DFT results

P located at the Σ5 (001) twist grain boundary of fcc Cu, A = 0.64 nm² per solute by r2SCAN meta-GGA (remark: this method missed its lab check) → E_seg at the most favorable segregation site, relative to a substitutional site in bulk Cu (negative if bound) -0.50 eV